Simulation summary

crystal  case  method  remark  result
chlorine-covered Si(001) with a (2×1) reconstruction  reaction GeCl2(g) + Cl* → GeCl3* (insertion in a surface bond) at a surface Si atom, calculated in a cell of 2.36 square nanometers  RPBE//r2SCAN+rVV10  not checked against measurements  adsorption energy before reaction (negative if bound) 0.15 eV; reaction energy (from the separated reactants to the product) 1.04 eV
clean Si(001)-(2×1) surface with one C substituted just below the reaction site  reaction PH3(g) → PH2* + H* (dissociative adsorption) at the two atoms of one dimer (bare Si and bare Si), cell cross-section 2.36 nm² parallel to the surface  r2SCAN+rVV10  not checked against measurements; the adsorbed state is at another site  adsorption energy before reaction (negative if bound) -1.20 eV